According to SG4, Pb3CdSSe3 (Cm) has a formation energy per atom of -0.49 eV per atom.
According to r²SCAN, Cr2Ga2SeS5 (Cm) (spins ferromagnetic) (remark: doubtful: it includes the strain energy of another functional's geometry) has a formation energy per atom of -0.92 eV per atom.
At the WC level, Ti2Nb2CN (P3m1) (remark: doubtful: it includes the strain energy of another functional's geometry) shows a formation energy per atom of -0.91 eV per atom.
According to LDA, Y4CoCuPd (P2/m) (remark: doubtful: it includes the strain energy of another functional's geometry) has a formation energy per atom of -0.26 eV per atom.